{"compound": "(101)-oriented alpha-cristobalite SiO2 with 4.9 surface NH2 sites per nm²", "system": "band of the Si-N stretch of NH bonded to Hf and Si (mixed with the motion of the slab's own bonds; bend of NH bonded to Hf and Si; one mode per cell) at the reacting site after the step N-H* + Hf(NEtMe)4 → N-Hf(NEtMe)3* + HNEtMe, 1.6 nm² cell", "method": "DFT (PBEsol)", "remark": "one of several forms of this termination; the product may have lower forms", "mean length of the stretching bonds [Å]": 1.700}